Calculated properties

1. Ba₂UMnS₅O [I4mm, No. 107]: optB88-vdW+U (remark: doubtful: it includes the strain energy of another functional's geometry) energy relative to the composition-weighted average of Ba₂UMnO₆ and Ba₂UMnS₆ in their Fm3̄m forms -17.31 meV atom⁻¹